Simulation summary

Na6CdCl8 in Fm-3m by r2SCAN+D3(BJ) -> electron band mass 0.51 m_e